r2SCAN+rVV10 gives C<sub>32</sub>H<sub>22</sub>O<sub>2</sub> (space group P-1, No. 2) a m<sub>e</sub>* of 2.20 m_e.